Calculated properties

LiLa3Ta2O8F4 (C2/c), ion: Bi3+, site: La1 by r2SCAN with spin-orbit coupling, ΔSCF scaled to measurement => energy of Bi³⁺'s A band in absorption 4.47 eV, energy of Bi³⁺'s emission 2.90 eV
SrLaTaO4F2 (P-1, no. 2) by r2SCAN with spin-orbit coupling, ΔSCF scaled to measurement => energy of Bi³⁺'s A band in absorption 4.67 eV
LuSc3O6 (Ia-3, no. 206) by r2SCAN with spin-orbit coupling, ΔSCF scaled to measurement => energy of Bi³⁺'s A band in absorption 3.27 eV
Sr2ScInO4F2 (P21/c, no. 14) by r2SCAN with spin-orbit coupling, ΔSCF scaled to measurement => energy of Bi³⁺'s A band in absorption 3.17 eV